Calculated properties

| Formula | Case | Theory | Remark | Result |
|---|---|---|---|---|
| a-GaZnO (Ga:Zn = 5:1) | O atom (bonded to 4 Ga; 3.96 Å from the defect) at an O vacancy holding one H (charge +1; as H on metal; the missing O was bonded to 2 Ga and 1 Zn; nearest metals Ga at 1.9 Å, Ga at 2.0 Å, Ga at 3.2 Å, Ga at 3.3 Å and Zn at 3.5 Å) | LAK on r2SCAN geometries | such values missed their lab check; a learned potential made the glass | quadrupole coupling C_Q of ¹⁷O -2.71 MHz |
| non-crystalline In–Ga–Zn oxide with [In]:[Ga]:[Zn] = 3:1:1 | O atom (bonded to 1 In, 1 Ga and 1 Zn; 3.16 Å from the defect) at an O vacancy holding two H (charge +2; as one H on metal and a hydroxyl; the missing O was bonded to 1 In and 3 Zn; nearest metals In at 2.0 Å, Zn at 2.1 Å, Zn at 2.3 Å, Zn at 2.8 Å and Zn at 3.1 Å) | r²SCAN | such values missed their lab check; a learned potential made the glass | quadrupole coupling C_Q of ¹⁷O 4.53 MHz; field-gradient asymmetry η 0.09 |
| non-crystalline In–Ga–Zn oxide with [In]:[Ga]:[Zn] = 1:4:1 | O atom (bonded to 1 In and 2 Ga; 3.13 Å from the defect) at an O vacancy holding one H (charge +1; as H on metal; the missing O was bonded to 1 In and 2 Ga; nearest metals Zn at 2.0 Å, In at 2.3 Å, Ga at 2.7 Å, Ga at 3.1 Å and Ga at 3.4 Å) | LAK on r2SCAN geometries | such values missed their lab check; a learned potential made the glass; includes a lasting rearrangement of the glass | quadrupole coupling C_Q of ¹⁷O 3.51 MHz |
| InGaZnO4 (amorphous, low density, 4.75 g/cm³) | O atom (bonded to 2 In and 1 Ga; 3.82 Å from the defect) at interstitial H (charge +1; as a hydroxyl; nearest metals In at 2.5 Å, In at 2.5 Å, Zn at 2.6 Å, In at 2.7 Å and In at 2.7 Å) | HSE06 on r2SCAN geometries | such values missed their lab check; a learned potential made the glass | quadrupole coupling C_Q of ¹⁷O 4.75 MHz |
| non-crystalline In–Ga–Zn oxide with [In]:[Ga]:[Zn] = 2:3:1 | O atom (bonded to 3 In; 3.29 Å from the defect) at an O vacancy holding one H (charge +1; as H on metal; the missing O was bonded to 2 In, 1 Ga and 1 Zn; nearest metals Ga at 1.8 Å, In at 2.1 Å, Zn at 2.5 Å, In at 2.5 Å and In at 3.6 Å) | HSE06 on r2SCAN geometries | such values missed their lab check; a learned potential made the glass | quadrupole coupling C_Q of ¹⁷O -5.02 MHz |
| a-InGaO (In:Ga = 3:1) | O atom (bonded to 2 In and 1 Ga; 2.90 Å from the defect) at interstitial H (charge +1; as a hydroxyl; nearest metals Ga at 2.5 Å, In at 2.7 Å, Ga at 2.9 Å, Ga at 3.2 Å and In at 3.2 Å) | HSE06 on r2SCAN geometries | such values missed their lab check; a learned potential made the glass | quadrupole coupling C_Q of ¹⁷O 5.18 MHz |
| a-InZnO (In:Zn = 1:2) | O atom (bonded to 1 In and 3 Zn; 3.68 Å from the defect) at interstitial H (charge +1; as a hydroxyl; nearest metals Zn at 2.4 Å, Zn at 2.6 Å, Zn at 2.6 Å, In at 2.7 Å and Zn at 2.8 Å) | r²SCAN | such values missed their lab check; a learned potential made the glass | quadrupole coupling C_Q of ¹⁷O 2.12 MHz; field-gradient asymmetry η 0.34 |
| non-crystalline In–Ga–Zn oxide with [In]:[Ga]:[Zn] = 4:2:3 | O atom (bonded to 1 In and 2 Zn; 3.23 Å from the defect) at an O vacancy holding one H (charge +1; as H on metal; the missing O was bonded to 2 In and 2 Zn; nearest metals Zn at 1.8 Å, Zn at 1.9 Å, In at 2.0 Å, In at 2.6 Å and In at 3.7 Å) | LAK on r2SCAN geometries | such values missed their lab check; a learned potential made the glass | quadrupole coupling C_Q of ¹⁷O 5.25 MHz |
| non-crystalline In–Ga–Zn oxide with [In]:[Ga]:[Zn] = 1:3:6 | O atom (bonded to 1 In and 3 Zn; 3.54 Å from the defect) at an O vacancy (charge +2; the missing O was bonded to 1 Ga and 3 Zn; nearest metals Zn at 2.1 Å, Ga at 2.3 Å, Zn at 2.5 Å, Zn at 2.6 Å and Zn at 3.1 Å) | r²SCAN | such values missed their lab check; a learned potential made the glass; includes a lasting rearrangement of the glass; the sign means little, as η is near 1 | quadrupole coupling C_Q of ¹⁷O -3.00 MHz; field-gradient asymmetry η 1 |
| amorphous Ga2O3 | O atom (bonded to 3 Ga; 2.91 Å from the defect) at interstitial H (charge -1; as a hydroxyl; nearest metals Ga at 2.4 Å, Ga at 2.5 Å, Ga at 2.5 Å, Ga at 2.6 Å and Ga at 2.9 Å) | LAK on r2SCAN geometries | such values missed their lab check; a learned potential made the glass; metals trap two of the electrons, and in HSE06 such forms are almost never as stable as charge +1 | quadrupole coupling C_Q of ¹⁷O 6.13 MHz |
| amorphous In2O3 | O atom (bonded to 3 In; to 4 In without the defect; 2.83 Å from the defect) at an O vacancy (charge +2; the missing O was bonded to 4 In; nearest metals In at 2.2 Å, In at 2.3 Å, In at 2.3 Å, In at 2.7 Å and In at 3.6 Å) | HSE06 on r2SCAN geometries | such values missed their lab check; a learned potential made the glass; includes a lasting rearrangement of the glass | quadrupole coupling C_Q of ¹⁷O 5.63 MHz |
| amorphous In-Zn oxide (In:Zn = 2:1) | O atom (bonded to 3 In; 2.43 Å from the defect) at an O vacancy holding two H (charge 0; as two H on metals; the missing O was bonded to 2 In and 2 Zn; nearest metals In at 2.1 Å, Zn at 2.2 Å, Zn at 2.3 Å, In at 2.3 Å and Zn at 3.3 Å) | LAK on r2SCAN geometries | such values missed their lab check; a learned potential made the glass | quadrupole coupling C_Q of ¹⁷O 3.97 MHz |
| non-crystalline In–Ga–Zn oxide with [In]:[Ga]:[Zn] = 2:1:1 | O atom (bonded to 3 In and 1 Zn; 3.16 Å from the defect) at an O vacancy holding one H (charge +1; as H on metal; the missing O was bonded to 1 In and 2 Ga; nearest metals Ga at 1.8 Å, In at 2.0 Å, Ga at 2.7 Å, Zn at 3.2 Å and In at 3.3 Å) | r²SCAN | such values missed their lab check; a learned potential made the glass | quadrupole coupling C_Q of ¹⁷O 2.56 MHz; field-gradient asymmetry η 0.87 |
| non-crystalline In–Ga–Zn oxide with [In]:[Ga]:[Zn] = 10:1:1 | O atom (bonded to 3 In at 2.06 to 2.10 Å), defect-free, melt-quenched sample 1 | r²SCAN | such values missed their lab check; a learned potential made the glass | quadrupole coupling C_Q of ¹⁷O 5.62 MHz; field-gradient asymmetry η 0.44 |
| amorphous In-Ga-Zn oxide (In:Ga:Zn = 1:1:4) | O atom (bonded to 3 In and 1 Ga at 2.09 to 2.29 Å), defect-free, quenched sample 1 | r²SCAN | such values missed their lab check; a learned potential made the glass | quadrupole coupling C_Q of ¹⁷O -1.81 MHz; field-gradient asymmetry η 0.59 |
| amorphous In-Zn oxide (In:Zn = 1:1) | O atom (bonded to 3 In and 1 Zn; 2.59 Å from the defect) at interstitial H (charge -1; as H on metal; nearest metals Zn at 1.6 Å, In at 1.9 Å, Zn at 2.4 Å, Zn at 2.7 Å and In at 2.8 Å) | LAK on r2SCAN geometries | such values missed their lab check; a learned potential made the glass; usually not the lowest form at this charge | quadrupole coupling C_Q of ¹⁷O 2.13 MHz |